Simulation summary

CsCl-type MgTl | r²SCAN+rVV10 | second-highest principal plasma energy divided by the highest: 1
LiBeSb (space group P63mc) | r²SCAN+rVV10 | formation energy from the elements: -0.33 eV atom⁻¹